near-interface oxygen vacancy in a-HfO$_{2}$/a-Al$_{2}$O$_{3}$, z = 4.1 Å into a-HfO$_{2}$ (z = 0 at interface 1), bonding neighbors: 3 Hf
functional: HSE06
remark: one site in one model; this method missed its lab check
A$_{iso}$(177Hf) of the atom with the highest spin population, q = +1: 149.1 MHz

reaction Ti(cyclo[CCHCHCHCH])(Cp)* → Ti(Cp)* + cyclo[CCHCHCHCH]* on N/Ti-terminated TiN(100)
functional: optB88-vdW//rev-vdW-DF2
remark: this method puts whole depositions too far uphill
ΔE of reaction with adsorbates at infinite separation: 1.61 eV